Within r2SCAN, monoclinic Fe2Co3Sn [#12] is found to have a modulus of rigidity of 79 GPa and an E-modulus of 203 GPa.
Within r2SCAN+rVV10, KIn3Al4Se8 [P1] is found to have a modulus of rigidity of 15 GPa and an E-modulus of 37 GPa.
Within r2SCAN+rVV10, cubic Os2HfSn [#225] is found to have a modulus of rigidity of 133 GPa and an E-modulus of 339 GPa.
tetragonal NbFe4Al8 [#139] was studied in r2SCAN, where its modulus of rigidity equals 90 GPa and its E-modulus equals 221 GPa.
monoclinic GeSi2O6 [#5] was studied in r2SCAN, where its modulus of rigidity equals 38 GPa and its E-modulus equals 88 GPa.
Within r2SCAN, monoclinic Nd2TiVO6 [#13] is found to have a modulus of rigidity of 83 GPa and an E-modulus of 216 GPa.
antiperovskite Sc3TlC was studied in r2SCAN, where its modulus of rigidity equals 90.1 GPa and its E-modulus equals 210 GPa.
W2Al4Si [C2/m] was studied in r2SCAN, where its modulus of rigidity equals 131 GPa and its E-modulus equals 314 GPa.
monoclinic CrVBO5 [#15] was studied in r2SCAN, where its modulus of rigidity equals 139 GPa and its E-modulus equals 349 GPa.
Within r2SCAN, rhombohedral Cr2W2O9 [#167] is found to have a modulus of rigidity of 126 GPa and an E-modulus of 314 GPa.
Within r2SCAN, tetragonal ThMn2GaGe [#107] is found to have a modulus of rigidity of 61 GPa and an E-modulus of 151 GPa.
Within r2SCAN+rVV10, trigonal Li2Mg3BiSbTe [#156] is found to have a modulus of rigidity of 21 GPa and an E-modulus of 52 GPa.
monoclinic Cs6InSb3 [#11] was studied in r2SCAN+rVV10, where its modulus of rigidity equals 8 GPa and its E-modulus equals 20 GPa.
Within r2SCAN, tetragonal Li4CoFeS4 [#111] is found to have a modulus of rigidity of 35 GPa and an E-modulus of 86 GPa.
cubic Co2HfIn [#225] was studied in r2SCAN, where its modulus of rigidity equals 93 GPa and its E-modulus equals 230 GPa.
LuCuO3 [P21212] was studied in r2SCAN+U, where its modulus of rigidity equals 71.5 GPa and its E-modulus equals 187 GPa.
Within r2SCAN, YReFe2B2 [R-3m] is found to have a modulus of rigidity of 106 GPa and an E-modulus of 262 GPa.
orthorhombic MnCo2CuAl4 [#65] was studied in r2SCAN, where its modulus of rigidity equals 85 GPa and its E-modulus equals 208 GPa.
tetragonal Fe2Rh3Be4Si [#123] was studied in r2SCAN, where its modulus of rigidity equals 114 GPa and its E-modulus equals 284 GPa.
Within r2SCAN, monoclinic VPdAu [#15] is found to have a modulus of rigidity of 62 GPa and an E-modulus of 164 GPa.
MnGaAs2 [I-42d] was studied in r2SCAN, where its modulus of rigidity equals 11 GPa and its E-modulus equals 32 GPa.
Within r2SCAN, rhombohedral LiLa3Rh8 [#160] is found to have a modulus of rigidity of 39 GPa and an E-modulus of 108 GPa.
Within r2SCAN, VCrCo2Si2 [P21/m] is found to have a modulus of rigidity of 116 GPa and an E-modulus of 286 GPa.
Y9Sb7O24 [R3] was studied in r2SCAN, where its modulus of rigidity equals 27 GPa and its E-modulus equals 71 GPa.